Relaxed structures from a DFT study of an ordered monolayer of the carboxylic acid C13H26O2 (R-COOH → RCOO* + H*, R = dodecyl, H* on a surface anion) on bare RuO2(110)

They can include metastable forms, forms that only their symmetry keeps from distorting, and reference structures, such as a clean host or a free molecule. Many lattices were held, and may come from another functional. Learned potentials proposed many of the starting structures, and made any amorphous part.

A slab (26 C, 52 H, 40 O and 18 Ru atoms), relaxed in rev-vdW-DF2 with the first 18 atoms held:
136
Lattice="-1.5952 8.7116 0 -6.1137 -3.4846 0 0 0 48" pbc="T T F"
O 0 0 1
O -2.569 1.742 1
O -5.139 3.484 1
O -6.316 -1.017 2.229
Ru -4.341 -0.871 2.229
O -2.367 -0.726 2.229
Ru -1.285 0.871 2.229
O -4.937 1.017 2.229
Ru -3.854 2.613 2.229
O -2.772 4.21 2.229
Ru -6.424 4.356 2.229
Ru -0.797 4.356 2.229
O -5.341 5.952 2.229
Ru -3.367 6.098 2.229
O -1.393 6.244 2.229
O 0 0 3.457
O -2.569 1.742 3.457
O -5.139 3.484 3.457
O -4.33 -0.856 4.145
O -6.904 0.885 4.146
O -3.357 6.111 4.143
Ru -6.105 -3.476 5.401
Ru -3.046 -1.736 5.376
O -1.961 -0.132 5.406
Ru -5.619 0.01 5.375
O -4.533 1.616 5.407
Ru -2.56 1.755 5.396
O -0.588 1.892 5.374
O -7.103 3.352 5.4
Ru -5.132 3.5 5.4
O -3.162 3.638 5.373
Ru -2.079 5.239 5.378
O -5.731 5.382 5.368
O -4.322 -0.879 6.611
O -0.808 4.374 6.615
O -3.369 6.095 6.639
O -6.083 -3.45 7.332
O -2.526 1.809 7.335
O -5.089 3.574 7.331
O -4.885 1.097 8.444
O -6.286 -0.989 8.526
Ru -4.337 -0.798 8.539
Ru -6.835 0.909 8.547
O -2.364 -0.682 8.567
Ru -1.273 0.917 8.586
Ru -3.792 2.687 8.584
Ru -6.383 4.415 8.583
Ru -3.323 6.16 8.587
O -1.333 6.277 8.566
O -2.703 4.293 8.681
O -5.308 6.029 8.677
O -2.541 1.785 9.682
O -0.009 0.02 9.919
O -5.095 3.52 9.85
H -2.071 8.014 10.429
O -4.578 -0.527 10.579
O -6.487 0.779 10.598
H -4.7 4.119 10.619
O -3.081 6.514 10.627
C -5.473 0.206 11.143
O -4.169 4.858 11.738
C -3.476 5.904 11.701
H -4.09 2.261 12.248
H -3.129 0.781 12.34
H -1.964 8.331 12.506
C -5.252 0.461 12.613
H -7.096 3.374 12.59
C -3.982 1.311 12.801
H -6.137 0.968 13.029
C -3.087 6.534 13.024
H -5.131 -0.512 13.123
C -1.823 7.392 13.073
H -3.965 7.132 13.343
H -3.016 5.706 13.748
H -2.466 3.351 13.883
H -1.55 1.842 13.995
H -4.82 -2.681 14.143
H -5.46 4.549 14.206
C -3.684 1.608 14.268
C -2.391 2.404 14.451
C -1.467 7.729 14.523
H -4.529 2.168 14.716
C -6.308 5.072 14.69
H -3.615 0.658 14.836
H -2.317 8.263 14.993
H -1.357 6.785 15.094
H -0.816 4.431 15.583
H -6.045 -0.583 15.656
H -3.156 -1.611 15.838
C -2.071 2.697 15.917
H -3.849 5.582 15.916
C -0.765 3.464 16.122
C -5.985 5.348 16.159
H -2.907 3.266 16.37
C -4.692 6.133 16.376
H -2.022 1.742 16.478
H -5.233 -2.817 16.626
H -5.916 4.384 16.702
H -4.42 0.469 17.308
H -5.319 1.99 17.296
H -1.544 -0.568 17.544
C -6.552 0.235 17.593
H -2.239 6.622 17.566
C -5.251 1.008 17.805
C -4.372 6.391 17.848
H -6.49 -0.737 18.124
H -1.276 4.268 18.068
C -3.071 7.164 18.059
H -3.616 -1.769 18.318
H -4.313 5.421 18.382
H -2.77 1.443 18.972
H -3.656 2.972 18.994
H -6.015 -3.047 19.231
H -6.704 4.148 19.222
C -4.901 1.223 19.277
C -3.591 1.981 19.487
C -2.721 7.39 19.53
C -7.532 4.679 19.733
H -4.839 0.239 19.784
H -5.726 1.768 19.778
H -1.955 -0.782 20.027
H -2.648 6.41 20.043
H -1.08 2.441 20.654
H -1.999 3.959 20.727
H -4.377 -2.017 20.937
H -5.024 5.192 20.916
C -3.224 2.168 20.959
C -1.923 2.946 21.155
C -7.167 4.887 21.203
H -3.143 1.175 21.44
C -5.883 5.694 21.393
H -4.052 2.69 21.477
H -0.296 0.168 21.716
H -7.063 3.901 21.692
H -1.668 3.052 22.221
H -5.641 5.832 22.458

A slab (36 O and 18 Ru atoms), relaxed in rev-vdW-DF2 with the first 18 atoms held:
54
Lattice="-1.5952 8.7116 0 -6.1137 -3.4846 0 0 0 48" pbc="T T F"
O 0 0 1
O -2.569 1.742 1
O -5.139 3.484 1
O -6.316 -1.017 2.229
Ru -4.341 -0.871 2.229
O -2.367 -0.726 2.229
Ru -1.285 0.871 2.229
O -4.937 1.017 2.229
Ru -3.854 2.613 2.229
O -2.772 4.21 2.229
Ru -6.424 4.356 2.229
Ru -0.797 4.356 2.229
O -5.341 5.952 2.229
Ru -3.367 6.098 2.229
O -1.393 6.244 2.229
O 0 0 3.457
O -2.569 1.742 3.457
O -5.139 3.484 3.457
O -4.341 -0.871 4.125
O -0.798 4.355 4.125
O -3.367 6.098 4.125
Ru -3.057 -1.743 5.344
Ru -5.627 -0.001 5.344
Ru -2.083 5.226 5.344
O -1.969 -0.14 5.399
O -4.54 1.603 5.398
Ru -2.57 1.741 5.425
O -0.601 1.88 5.398
O -7.109 3.345 5.398
Ru -5.14 3.484 5.426
O -3.17 3.623 5.398
O -5.74 5.365 5.397
Ru -1.595 8.71 5.425
O -4.343 -0.873 6.576
O -0.798 4.355 6.576
O -3.368 6.096 6.577
O -2.572 1.743 7.363
O -5.141 3.486 7.363
O -7.705 5.224 7.363
Ru -4.342 -0.872 8.458
Ru -0.797 4.355 8.458
Ru -3.368 6.098 8.459
O -6.303 -0.996 8.606
O -2.382 -0.747 8.602
O -4.951 0.994 8.606
O -2.756 4.231 8.608
O -5.327 5.974 8.612
O -1.409 6.22 8.608
Ru -1.287 0.872 8.678
Ru -3.851 2.611 8.679
Ru -6.426 4.356 8.68
O -2.572 1.738 9.79
O -5.142 3.48 9.775
O -1.601 8.706 9.781

A slab (13 C, 26 H, 26 O and 12 Ru atoms), relaxed in rev-vdW-DF2 with the first 12 atoms held:
77
Lattice="5.1393 -3.4846 0 3.544 5.2269 0 0 0 48" pbc="T T F"
O 2.57 -1.742 1
O 0 0 1
Ru 3.855 -2.614 2.229
O 4.937 -1.017 2.229
Ru 1.285 -0.871 2.229
O 2.367 0.725 2.229
Ru 4.342 0.871 2.229
O 6.316 1.017 2.229
Ru 1.772 2.613 2.229
O 3.747 2.759 2.229
O 2.57 -1.742 3.457
O 0 0 3.457
O 4.342 0.881 4.141
O 1.779 2.616 4.143
Ru 5.141 -3.477 5.401
Ru 2.574 -1.739 5.398
O 4.542 -1.594 5.374
Ru 5.63 0.004 5.366
O 1.975 0.143 5.389
O 6.714 1.605 5.389
Ru 3.058 1.747 5.376
O 4.146 3.349 5.403
O 6.89 -0.86 6.616
O 4.357 0.854 6.612
O 2.594 -1.734 7.331
O 5.136 -3.441 7.352
O 2.372 0.717 8.529
Ru 4.324 0.902 8.538
O 3.765 2.783 8.467
Ru 3.856 -2.596 8.626
Ru 1.279 -0.857 8.582
O 6.295 1.007 8.637
Ru 1.801 2.61 8.556
O 4.954 -0.965 8.671
O 3.547 5.224 9.682
O 6.094 3.494 9.988
H 5.64 2.812 10.533
O 4.076 1.206 10.614
O 2.11 2.418 10.602
C 3.057 1.769 11.172
H 1.039 0.16 11.696
H 7.601 1.209 12.4
H 4.064 -2.281 12.705
C 2.994 1.673 12.684
H 6.123 -1.043 12.849
C 0.88 0.285 12.779
H 3.595 0.799 12.98
C 8.056 1.988 13.042
H 3.512 2.565 13.084
C 1.565 1.58 13.223
H 1.373 -0.579 13.272
H 5.759 0.973 13.828
H 1.593 1.658 14.325
C 7.662 1.708 14.495
H 5.682 2.591 14.529
C 6.145 1.592 14.659
H 2.995 4.242 14.816
H 3.908 0.079 15.131
H 4.519 -2.739 15.172
H 3.634 1.68 15.832
C 4.169 0.723 15.995
C 5.677 0.977 15.978
H 6.207 0.017 16.139
H 1.9 -0.786 16.304
H 5.96 1.628 16.827
H 1.607 0.773 17.086
C 2.136 -0.193 17.211
C 3.643 0.061 17.267
H 4.172 -0.9 17.424
H 3.361 3.482 17.454
H 3.882 0.692 18.145
H 8.209 1.549 18.269
C 3.614 4.077 18.347
C 1.578 -0.914 18.438
H 5.644 3.344 18.559
H 3.228 3.542 19.229
H 1.811 -0.327 19.345

A slab (13 C, 26 H, 26 O and 12 Ru atoms), relaxed in rev-vdW-DF2 with the first 12 atoms held:
77
Lattice="0.9744 6.9692 0 -5.1393 3.4846 0 0 0 48" pbc="T T F"
O 0 0 1
O -2.569 1.742 1
Ru -1.285 0.871 2.229
O -0.202 2.467 2.229
Ru -3.854 2.613 2.229
O -2.772 4.21 2.229
Ru -0.797 4.356 2.229
Ru -3.367 6.098 2.229
O -1.393 6.244 2.229
O -3.962 7.986 2.229
O 0 0 3.457
O -2.569 1.742 3.457
O -0.79 4.359 4.14
O -3.368 6.107 4.14
Ru -2.567 1.747 5.4
O -0.598 1.888 5.384
Ru -5.135 3.49 5.403
O -3.164 3.629 5.381
Ru -2.08 5.232 5.363
O -0.993 6.833 5.395
Ru -4.65 6.973 5.372
O -3.562 8.575 5.395
O -0.815 4.373 6.608
O -3.356 6.074 6.609
O -2.559 1.756 7.333
O -5.121 3.511 7.356
O -0.214 2.469 8.516
Ru -0.768 4.355 8.535
Ru -3.392 6.121 8.539
O -3.945 8.009 8.459
Ru -3.839 2.637 8.608
O -1.42 6.233 8.634
Ru -0.313 7.83 8.609
O -2.736 4.243 8.667
O -5.134 3.491 9.69
O -1.603 8.692 9.992
H -2.073 8 10.511
O -0.469 4.158 10.59
O -3.63 6.444 10.599
C 0.486 3.526 11.153
H -0.707 6.092 12.399
C 0.443 3.39 12.657
H -4.786 5.786 12.845
H -1.637 3.895 12.95
H -3.698 7.156 13.033
C -0.655 4.156 13.383
C -0.494 5.68 13.402
H -1.688 8.238 13.486
H 0.556 5.946 13.633
H -2.452 5.943 14.271
H -0.666 3.791 14.427
C -1.422 6.306 14.445
C -1.421 7.834 14.485
H -1.369 1.229 14.689
H -3.605 3.379 14.652
H -3.408 8.031 15.324
H -1.146 5.924 15.448
C -2.382 8.389 15.54
C -3.362 2.944 15.642
H -4.553 5.446 15.781
H -2.342 3.297 15.881
H 0.752 6.642 16.454
H -2.121 7.957 16.527
C -4.334 3.496 16.687
C -4.306 5.022 16.775
H -0.304 4.056 16.878
H -3.273 5.356 16.993
H -1.151 1.792 17.606
H -4.092 3.065 17.679
C -0.116 2.121 17.821
C -0.072 3.649 17.881
H -4.178 7.458 18.103
H -2.071 3.947 18.702
H 0.135 1.708 18.817
C -1.031 4.247 18.909
H -0.992 5.348 18.906
H -0.784 3.905 19.927

A slab (13 C, 26 H, 26 O and 12 Ru atoms), relaxed in rev-vdW-DF2 with the first 12 atoms held:
77
Lattice="0.9744 6.9692 0 -5.1393 3.4846 0 0 0 48" pbc="T T F"
O 0 0 1
O -2.569 1.742 1
Ru -1.285 0.871 2.229
O -0.202 2.467 2.229
Ru -3.854 2.613 2.229
O -2.772 4.21 2.229
Ru -0.797 4.356 2.229
Ru -3.367 6.098 2.229
O -1.393 6.244 2.229
O -3.962 7.986 2.229
O 0 0 3.457
O -2.569 1.742 3.457
O -0.804 4.354 4.14
O -3.366 6.09 4.14
O -0.601 1.879 5.392
Ru 0.485 3.481 5.362
O -3.172 3.622 5.393
Ru -2.083 5.224 5.372
O -0.996 6.825 5.386
Ru 0.972 6.966 5.401
O -3.57 8.568 5.384
Ru -1.599 8.707 5.403
O -0.781 4.339 6.608
O -3.38 6.119 6.607
O 0.969 6.962 7.332
O -1.607 8.695 7.357
O -2.789 4.194 8.469
Ru -0.825 4.361 8.538
Ru -3.337 6.084 8.535
O -1.375 6.248 8.504
Ru -1.279 0.887 8.608
O -0.17 2.484 8.641
Ru -2.89 9.563 8.608
O -3.996 7.96 8.659
O -1.598 8.709 9.692
O -0.001 0.005 9.988
H -4.691 4.158 10.55
O -1.131 4.543 10.585
O -3.061 5.818 10.597
C -2.069 5.21 11.149
H 0.206 2.005 12.384
C -1.975 5.274 12.656
H -0.987 5.724 12.869
H -1.907 4.231 13.009
H -3.164 7.051 12.979
C -4.461 5.36 13.376
C -3.081 6.028 13.386
H -2.118 2.02 13.473
H -4.357 4.27 13.546
H -0.272 3.572 14.309
C -0.232 2.475 14.449
H -2.756 6.136 14.437
C -1.653 1.913 14.475
H -3.465 9.076 14.635
H -0.64 7.793 14.672
H -2.578 3.68 15.319
H 0.232 2.325 15.444
C -2.529 2.594 15.53
C -2.973 9.002 15.625
H -0.599 5.692 15.767
H -2.922 7.921 15.854
H -2.036 2.508 16.518
H -4.886 3.803 16.453
C -3.845 9.691 16.676
C -0.113 5.614 16.761
H -2.875 5.743 16.866
H -0.041 4.53 16.973
H -1.081 7.361 17.602
H -3.354 9.617 17.667
C -1.006 6.275 17.811
C -2.411 5.672 17.868
H -2.331 4.59 18.084
H -3.425 7.415 18.7
H -0.529 6.189 18.806
H -4.328 5.893 18.898
C -3.319 6.336 18.901
H -2.909 6.228 19.918

A slab (24 O and 12 Ru atoms), relaxed in rev-vdW-DF2 with the first 12 atoms held:
36
Lattice="5.1393 -3.4846 0 3.544 5.2269 0 0 0 48" pbc="T T F"
O 2.57 -1.742 1
O 0 0 1
Ru 3.855 -2.614 2.229
O 4.937 -1.017 2.229
Ru 1.285 -0.871 2.229
O 2.367 0.725 2.229
Ru 4.342 0.871 2.229
O 6.316 1.017 2.229
Ru 1.772 2.613 2.229
O 3.747 2.759 2.229
O 2.57 -1.742 3.457
O 0 0 3.457
O 4.342 0.872 4.125
O 1.773 2.614 4.126
Ru 5.628 0 5.345
Ru 3.057 1.743 5.345
Ru 2.57 -1.742 5.416
O 4.542 -1.604 5.397
Ru 0.001 0 5.432
O 1.969 0.14 5.398
O 6.716 1.603 5.398
O 4.143 3.347 5.398
O 4.342 0.872 6.575
O 1.773 2.614 6.578
O 2.571 -1.741 7.359
O 0.001 0.001 7.374
Ru 4.343 0.872 8.456
Ru 1.773 2.615 8.462
O 4.95 -0.992 8.606
O 2.386 0.746 8.607
O 6.3 0.998 8.606
O 3.736 2.737 8.606
Ru 3.835 -2.598 8.682
Ru 1.308 -0.884 8.683
O 0.001 0.001 9.727
O 2.571 -1.742 9.856
